Simulation summary

[r²SCAN+rVV10] PdZr2 (I4/mcm): calculated band-gap energy = 0.00 eV
[r2SCAN] BaTl2O2 (R-3m): calculated band-gap energy = 1.97 eV
[r2SCAN] NbTiC (Imma): calculated band-gap energy = 0.00 eV
[HSE06] Ir7CdMg8F48 (R-3): calculated band-gap energy = 0.00 eV